| crystal | symmetry | case | functional | remark | result | experiment |
|---|---|---|---|---|---|---|
| tetragonal Ti<sub>2</sub>PdZn | P4mm, #99 | Cu-for-Zn substitution, site fraction 1/8 | PBE | - | lattice constant a 3.190 Å; lattice constant c 6.147 Å; mean distance from the doped site to its 14 nearest neighbours 2.882 Å; change in volume per atom -0.476 % | - |
| tetragonal LaScNb<sub>2</sub>O<sub>8</sub> | I-4, #82 | - | PBE | - | lattice constant a 5.246 Å; lattice constant c 11.15 Å | - |
| epsilon-InSe | P-6m2, #187 | Hg-for-In substitution (site 2 of 2), site fraction 1/16 | PBE+D3(BJ) | - | lattice constant a 4.055 Å; lattice constant c 16.33 Å; mean distance from the doped site to its 4 nearest neighbours 2.721 Å; change in volume per atom -0.871 % | - |
| trigonal Ba<sub>2</sub>SrSi<sub>6</sub> | P-3m1, #164 | - | PBEsol | - | lattice constant a 4.013 Å; lattice constant c 15.41 Å; density 4.102 g/cm³; mean distance to the nearest neighbour 2.679 Å; shortest distance between two atoms 2.409 Å | - |
| Co2NiSi6 | C2/m | Zn substituting for Si (next to 4 Co), 1 in 24 | PBEsol | - | lattice constant a 5.339 Å; lattice constant b 5.332 Å; lattice constant c 8.443 Å; mean distance from the doped site to its 4 nearest neighbours 2.403 Å; change in volume per atom 0.691 % | - |
| rutile VO<sub>2</sub> | - | - | PBEsol | doubtful | lattice constant a 4.562 Å; lattice constant c 2.738 Å; density 4.834 g/cm³; mean distance to the nearest neighbour 1.892 Å; shortest distance between two atoms 1.892 Å | a = 4.55, c = 2.87 Å (rutile type), density = 4.65 g/cm³ (tetragonal, theoretical density) |
| monoclinic GeSiN<sub>2</sub>O | P2<sub>1</sub>, #4 | - | PBEsol | - | lattice constant a 5.370 Å; lattice constant b 4.987 Å; lattice constant c 5.386 Å | - |
| orthorhombic Cu<sub>2</sub>O | Cmme, #67 | at a (110) biaxial strain of +2.4% | PBE | - | lattice constant a 5.840 Å; lattice constant b 6.239 Å; lattice constant c 4.412 Å | - |
| tetragonal HfZrSiGeO<sub>8</sub> | I-4, #82 | - | PBE | - | lattice constant a 4.837 Å; lattice constant c 10.63 Å | - |
| rhombohedral InGaSbP | R3m, #160 | - | PBE | - | lattice constant a 4.286 Å; lattice constant c 21.42 Å; density 4.929 g/cm³; mean distance to the nearest neighbour 2.594 Å; mean distance from P to its 4 nearest neighbours 2.562 Å; mean distance from Sb to its 4 nearest neighbours 2.745 Å | - |
| Mn2ZnAl | P4/mmm | - | PBEsol | - | lattice constant a 2.706 Å; lattice constant c 6.973 Å; density 6.575 g/cm³; mean distance to the nearest neighbour 2.589 Å; shortest distance between two atoms 2.588 Å | - |
| rhombohedral Ga<sub>4</sub>Al<sub>3</sub>As<sub>7</sub> | R3m, #160 | - | r2SCAN | - | lattice constant a 4.012 Å; lattice constant c 68.75 Å | - |
| GaTe | - | S-for-Te substitution in a sheet, site fraction 1/18 | PBEsol | - | lattice constant a 4.032 Å; height between the outermost atoms 5.130 Å; mean distance from the doped site to its 3 nearest neighbours 2.395 Å; change in area per atom -1.288 % | - |
| monoclinic NaLiSb<sub>2</sub>Se<sub>4</sub> | Cm, #8 | - | PBEsol | - | lattice constant a 5.771 Å; lattice constant b 5.735 Å; lattice constant c 11.75 Å; density 5.034 g/cm³; mean distance to the nearest neighbour 2.646 Å; β of the conventional cell 91.78 ° | - |
| orthorhombic Fe<sub>5</sub>Co | Cmmm, #65 | - | PBE | - | lattice constant a 2.833 Å; lattice constant b 4.019 Å; lattice constant c 12.06 Å | - |
| orthorhombic Nb<sub>3</sub>MoN<sub>4</sub> | Pmm2, #25 | - | r2SCAN | - | lattice constant a 2.939 Å; lattice constant b 5.716 Å; lattice constant c 5.076 Å | - |
| monoclinic PdTaNbSe<sub>6</sub> | Cm, #8 | P-for-Se substitution (site 1 of 6), site fraction 1/30 | rVV10 | - | lattice constant a 12.66 Å; lattice constant b 3.417 Å; lattice constant c 10.66 Å; mean distance from the doped site to its 3 nearest neighbours 2.544 Å; change in volume per atom -0.141 % | - |
| monoclinic LaYNb<sub>2</sub>O<sub>8</sub> | C2, #5 | N-for-O substitution (site 4 of 4), site fraction 1/16 | PBE | - | lattice constant a 7.825 Å; lattice constant b 11.38 Å; lattice constant c 5.506 Å; mean distance from the doped site to its nearest neighbour 1.972 Å; change in volume per atom -0.095 % | - |
| monoclinic B<sub>3</sub>N<sub>2</sub>As | Cm, #8 | - | PBE | - | lattice constant a 4.714 Å; lattice constant b 8.278 Å; lattice constant c 3.516 Å | - |
| RbZn4As3 | P4/mmm | Sr substituting for Rb, 1 in 4 | r2SCAN | - | lattice constant a 4.200 Å; lattice constant c 9.920 Å; mean distance from the doped site to its 20 nearest neighbours 3.873 Å; change in volume per atom -2.316 % | - |
| hcp Hf | P6<sub>3</sub>/mmc, #194 | - | PBE | - | lattice constant a 3.201 Å; lattice constant c 5.054 Å; density 13.22 g/cm³; mean distance to the nearest neighbour 3.131 Å; shortest distance between two atoms 3.131 Å | a = 3.19, c = 5.05 Å (hcp), density = 13.2 g/cm³ (hcp) |
| Ta2W | P4/mmm | - | PBE | - | lattice constant a 3.258 Å; lattice constant c 9.873 Å; density 17.29 g/cm³; mean distance to the nearest neighbour 2.811 Å; shortest distance between two atoms 2.790 Å | - |
| trigonal Cu<sub>2</sub>InGaO<sub>4</sub> | P-3m1, #164 | Hg-for-Ga substitution, site fraction 1/4 | PBE | - | lattice constant a 3.267 Å; lattice constant c 11.63 Å; mean distance from the doped site to its 6 nearest neighbours 2.337 Å; change in volume per atom 4.517 % | - |
| Tl4TiSnF12 | P-3m1 | Pb substituting for Tl (site 2 of 2), 1 in 8 | LDA | - | lattice constant a 5.876 Å; lattice constant c 9.171 Å; mean distance from the doped site to its 12 nearest neighbours 2.890 Å; change in volume per atom 0.540 % | - |
| α-quartz GeO<sub>2</sub> | P3<sub>2</sub>21, #154 | N-for-O substitution, N doping level: 16.7% | PBEsol | - | lattice constant a 4.908 Å; lattice constant c 5.689 Å; mean distance from the doped site to its 2 nearest neighbours 1.851 Å; change in volume per atom -0.264 % | - |
| monoclinic SnGe<sub>3</sub>Si<sub>2</sub>N<sub>8</sub> | Pm, #6 | - | LDA | - | lattice constant a 7.869 Å; lattice constant b 3.061 Å; lattice constant c 8.031 Å | - |
| baddeleyite-type NbNO | P2<sub>1</sub>/c, #14 | P-for-O substitution, P doping level: 25% | PBEsol | - | lattice constant a 5.196 Å; lattice constant b 5.117 Å; lattice constant c 5.455 Å; mean distance from the doped site to its 3 nearest neighbours 2.268 Å; change in volume per atom 12.36 % | - |
| HfTaCr4N6 | P3m1 | - | PBE | not the ground state | lattice constant a 2.941 Å; lattice constant c 15.61 Å | - |
| orthorhombic NaLaZr<sub>2</sub>O<sub>6</sub> | Imm2, #44 | Br-for-O substitution (site 2 of 3), site fraction 1/18 | r2SCAN | - | lattice constant a 5.798 Å; lattice constant b 8.430 Å; lattice constant c 5.732 Å; mean distance from the doped site to its 2 nearest neighbours 2.616 Å; change in volume per atom 3.612 % | - |
| Ta2Nb2AsP3 | C2 | Sn substituting for As, 1 in 4 | PBEsol | - | lattice constant a 4.764 Å; lattice constant b 11.37 Å; lattice constant c 4.762 Å; mean distance from the doped site to its 6 nearest neighbours 2.666 Å; change in volume per atom 1.374 % | - |
| W2S3Se | Cm | - | PBE+D3(BJ) | - | lattice constant a 12.43 Å; lattice constant b 3.189 Å; lattice constant c 5.517 Å; density 8.331 g/cm³; mean distance to the nearest neighbour 2.427 Å; β of the conventional cell 98.40 ° | - |
| tetragonal ZrN | I4/mmm, #139 | Mo-for-Zr substitution, biaxial ε<sub>∥</sub> = -0.75% on (001), doping level 1/16 | PBE | - | lattice constant a 3.224 Å; lattice constant c 4.585 Å; mean distance from the doped site to its 6 nearest neighbours 2.297 Å; change in volume per atom -0.585 % | - |